formula; space group; system; method; remark; result
Ru3RhPt2; P3m1; (11-20) surface, 4.1 Å film; r2SCAN+D3(BJ); -; computed energy gap 0.00 eV
CaMgS2; Cmcm; -; rev-vdW-DF2; doubtful: it includes the strain energy of another functional's geometry; ΔEf -1.86 eV atom⁻¹
Ag4 Cu2 Fr2 S1 Te3; Cm, monoclinic; -; LAK; doubtful: it includes the strain energy of another functional's geometry; ΔEf -0.49 eV atom⁻¹
Mg1 Pd2 Y1; P4/mmm, tetragonal; Pb_Mg center, on 1 of 8 sublattice sites; PBEsol; -; substitution energy 0.81 eV
In4 O12 Sn3; P1, triclinic; -; DSH; -; median energy of optical transitions 11.03 eV
Al2 Cu1 Ga1 Hf3 Rh2(010) slab; Amm2, orthorhombic; film 18.5 angstroms in thickness; HSE06; doubtful; D(E) averaged from about 0.2 eV below to about 0.2 eV above EF 0.298 states/eV per atom
NbVSb4; Cm; (010) surface, 3.6 Å film; r2SCAN; -; "mean nearest-neighbor separation 2.666 Å; film thickness (nucleus to nucleus) 3.184 Å; minimum distance between any two atoms 2.620 Å"
F7 Rb1 Sc2; Cmmm, orthorhombic; -; PBEsol; -; incompressibility 82 GPa
Al2 Mn1 Si1; P6₃/mmc, hexagonal; -; HISS; -; D(E) averaged from about 0.4 eV below to about 0.4 eV above EF 0.290 states/eV per atom
As1 Ba1 Hf1 O8 P1; Cm, monoclinic; -; HSE06; doubtful; electron effective mass 0.64 m0
Al5 Rh4 Ti1; P4/mmm, tetragonal; neutral Va_Ti center, 40-atom host supercell, chemical potentials taken from the elemental phases; OFR2; doubtful: it includes the strain energy of another functional's geometry; E_f 2.11 eV
double perovskite Sr₂YSbO₆(010) slab; -; film 5.9 angstroms in thickness; rev-vdW-DF2; -; conduction band minimum below the vacuum level 2.82 eV